CH3CH2NHCH3(a) → CH3CHNHCH3(a) + H(a) on the Ir(111) facet
functional: optB88-vdW//rev-vdW-DF2
remark: the same calculation in rev-vdW-DF2 missed its lab check
Ea from the adsorbed reactant: 0.82 eV
transition-state level on the energy profile, with the gas-phase reactant as zero: -0.79 eV

surface reaction SiFCH3* → SiCH3* + F* on the Si-terminated PtSi(011) surface (axes b < a < c)
functional: optB88-vdW//rev-vdW-DF2
remark: the same calculation in rev-vdW-DF2 missed its lab check
Ea from the adsorbed reactant: 0.46 eV

conversion of the ring species cyclo[C(CH2)CCHCHCH]* to cyclo[C(CH)CCHCHCH]* with release of H* onto Al/Sc-terminated Al3Sc(111)
functional: r²SCAN+rVV10//rev-vdW-DF2
remark: the same calculation in rev-vdW-DF2 missed its lab check
Ea from the adsorbed reactant: 1.10 eV

reaction Ni(EtCp)2* → Ni(EtCp)* + (EtCp)* on Al/Ni-terminated NiAl(110)
functional: r²SCAN+rVV10//rev-vdW-DF2
remark: the same calculation in rev-vdW-DF2 missed its lab check; the saddle is mainly another motion than the bond's breaking
Ea from the adsorbed reactant: 0.88 eV
transition-state level on the energy profile, with the gas-phase reactant as zero: -0.15 eV

the reaction AlFI* → AlF* + I* on Al/Rh-terminated RhAl(110)
functional: optB88-vdW//rev-vdW-DF2
remark: the same calculation in rev-vdW-DF2 missed its lab check; a pose with a barely broken bond is lower; DFT didn't follow the whole path
Ea from the adsorbed reactant: 0.03 eV

SiHCl3(a) → SiHCl2(a) + Cl(a) on the Mo(321) facet
functional: RPBE//rev-vdW-DF2
remark: it probably has a faster way to split; the saddle is mainly another motion than the bond's breaking; further bonds break past the saddle
Ea from the adsorbed reactant: 0.42 eV
transition-state level on the energy profile, with the gas-phase reactant as zero: 0.49 eV

the reaction SiHOC(CH3)(CHC(CH3)(O))* → SiOC(CH3)(CHC(CH3)(O))* + H* on Ru(10-15)
functional: r²SCAN+rVV10//rev-vdW-DF2
remark: the same calculation in rev-vdW-DF2 missed its lab check; a bond is so stretched that an adsorbate may be little more than its pieces
Ea from the adsorbed reactant: 0.17 eV

the reaction BO* → B* + O* on W(110)
functional: optB88-vdW//rev-vdW-DF2
remark: the same calculation in rev-vdW-DF2 missed its lab check
Ea from the adsorbed reactant: 1.07 eV

elementary step CNH* → CN* + H* at the Al/Co-terminated (110) surface of CoAl
functional: optB88-vdW//rev-vdW-DF2
remark: the same calculation in rev-vdW-DF2 missed its lab check
Ea from the adsorbed reactant: 0.63 eV

the reaction SiOCH(CH2N(CH3)2)(CH3)* → dmap* + Si* on Ni-terminated δ-Ni2Si(100) (axes b < a < c), dmap: 1-dimethylamino-2-propoxide
functional: rev-vdW-DF2
remark: this method missed its lab check; the saddle has no imaginary mode on a rigid slab
Ea from the adsorbed reactant: 0.98 eV

the reaction CH3CHNCH3* → CH3CNCH3* + H* on Si-terminated MnP-type RhSi(011) (axes b < a < c)
functional: optB88-vdW//rev-vdW-DF2
remark: the same calculation in rev-vdW-DF2 missed its lab check
Ea from the adsorbed reactant: 0.82 eV
transition-state level on the energy profile, with the gas-phase reactant as zero: -0.81 eV

the reaction CCHC(O)CHCC* → CCHC(O)CHC* + C* on Rh(211)
functional: RPBE//rev-vdW-DF2
Ea from the adsorbed reactant: 0.98 eV

H atom transfer from adsorbed CNH2 to the Si-terminated TaSi2(10-12) surface, leaving CNH*
functional: r²SCAN+rVV10//rev-vdW-DF2
remark: the same calculation in rev-vdW-DF2 missed its lab check; the surface itself rearranges
Ea from the adsorbed reactant: 1.07 eV

reaction Ir(C2H4)2(Cp)* → Ir(C2H4)(Cp)* + C2H4* on Al/Ir-terminated IrAl(110)
functional: r²SCAN+rVV10//rev-vdW-DF2
remark: the same calculation in rev-vdW-DF2 missed its lab check; only an estimate, as no saddle converged
Ea from the adsorbed reactant: 2.11 eV
transition-state level on the energy profile, with the gas-phase reactant as zero: 1.27 eV

Cl atom transfer from adsorbed MoOCl2 to the Si-terminated Mo3Si(110) surface, leaving MoOCl*
functional: rev-vdW-DF2
remark: this method missed its lab check; the saddle is mainly another motion than the bond's breaking
Ea from the adsorbed reactant: 0.13 eV

reaction SiClI2* → SiClI* + I* on Si-terminated ZrSi2(021) (axes c < a < b)
functional: r²SCAN+rVV10//rev-vdW-DF2
remark: the same calculation in rev-vdW-DF2 missed its lab check
Ea from the adsorbed reactant: 0.35 eV

bond scission of adsorbed Ni(CH2CHCH2)(CH2CHCH) that gives Ni(CH2CHCH2)* and CH2CHCH* on the Si-terminated (111) surface of NiSi2
functional: r²SCAN+rVV10//rev-vdW-DF2
remark: the same calculation in rev-vdW-DF2 missed its lab check
Ea from the adsorbed reactant: 0.19 eV

reaction Ta(N(CH3)2)2(NH3)* → Ta(N(CH3)2)2* + NH3* on N-terminated ε-TaN(10-11)
functional: r²SCAN+rVV10//rev-vdW-DF2
remark: the same calculation in rev-vdW-DF2 missed its lab check
Ea from the adsorbed reactant: 0.82 eV

decomposition of adsorbed Al(CH3CH(CH2)CH3)2I to adsorbed Al(CH3CH(CH2)CH3)2 and an adsorbed I atom on the Al-terminated (001) surface of θ-CuAl2
functional: optB88-vdW//rev-vdW-DF2
remark: the same calculation in rev-vdW-DF2 missed its lab check; the top lies below the separated reactants or products
Ea from the adsorbed reactant: 0.11 eV
transition-state level on the energy profile, with the gas-phase reactant as zero: -1.71 eV

the reaction SiH2Cl* → SiHCl* + H* on Ni/Si-terminated NiSi(111)
functional: optB88-vdW//rev-vdW-DF2
remark: the same calculation in rev-vdW-DF2 missed its lab check
Ea from the adsorbed reactant: 0.60 eV

reaction BC* → B* + C* on Si-terminated tetragonal MoSi2(112)
functional: optB88-vdW//rev-vdW-DF2
remark: the same calculation in rev-vdW-DF2 missed its lab check; the saddle has no imaginary mode on a rigid slab; the surface itself rearranges
Ea from the adsorbed reactant: 1.79 eV

the reaction H2O* → OH* + H* on Si/Ti-terminated C54-TiSi2(131) (axes a < b < c)
functional: RPBE//rev-vdW-DF2
Ea from the adsorbed reactant: 0.54 eV
transition-state level on the energy profile, with the gas-phase reactant as zero: -0.20 eV

the reaction cyclo[CH(SiH3)CHCHCHCH]* → cyclo[CH(SiH2)CHCHCHCH]* + H* on Co/Si-terminated CoSi2(110)
functional: rev-vdW-DF2
remark: this method missed its lab check; it probably has a faster way to split; DFT didn't follow the whole path
Ea from the adsorbed reactant: 0.17 eV
transition-state level on the energy profile, with the gas-phase reactant as zero: -1.25 eV

elementary step Hf(NH)Cl4* → Hf(NH)Cl3* + Cl* at the Hf/N-terminated (100) surface of HfN
functional: rev-vdW-DF2
remark: this method missed its lab check; the program warned about an electronic state; the barrier may be too low, as DFT didn't follow the whole path
Ea from the adsorbed reactant: 0.53 eV